* Mg2RuIn (space group P63/mmc), (0001) surface, 12.5 Å film: DFT-r2SCAN density of states within about 0.2 eV of the Fermi level 0.672 states/eV per atom
* HfAu5(100) surface (space group C2/m), 13.2 Å slab: DFT-HSE06 density of states within about 0.2 eV of the Fermi level 0.363 states/eV per atom
* SrNiSi3 (space group I4mm), (100) surface, 8.3 Å film: DFT-r2SCAN (remark: doubtful) density of states within about 0.2 eV of the Fermi level 0.401 states/eV per atom
* Mg2Pd4Sn3 (space group C2/m): SCAN+rVV10 density of states within about 0.2 eV of the Fermi level 0.344 states/eV per atom
* Co2AsTe2 (space group P63/mmc), sheet, 4 layers: r2SCAN+rVV10 density of states within about 0.2 eV of the Fermi level 0.460 states/eV per atom
* TaCoNiSi3 (space group R3m): DFT (LDA) density of states within about 0.2 eV of the Fermi level 0.253 states/eV per atom
* RuBiAs(001) surface (space group P2_1/c), 9.0 Å slab: rev-vdW-DF2 density of states within about 0.2 eV of the Fermi level 0.656 states/eV per atom
* SrMnSb2(100) surface (space group P4/nmm), 8.7 Å slab: DFT (LDA) (remark: not the ground state) density of states within about 0.2 eV of the Fermi level 0.720 states/eV per atom, spin polarisation near the Fermi level 7.96 %, largest spin moment on one atom 2.545 μB